Formula & System & Functional & Remark & Initial-state part of the Al 2p3/2 shift (relative to Al bonded to 3 C in gaseous AlMe3) [eV] \\
\hline
hexagonal La$_2$O$_3$(0001) hydroxylated to 10.0 OH groups/nm² & Al atom (in C2H6Al; bonded to 2 C, and to 2 O of the surface) of the adsorbed product of the step O-H* + AlMe3 → O-AlMe2* + CH4, adsorption density 0.83 nm⁻² & r2SCAN ΔSCF on r2SCAN+rVV10 geometries & not checked against measurements; one of several forms of this termination; the surface is metastable, as it has a lower form; the product may have lower forms & -1.84 \\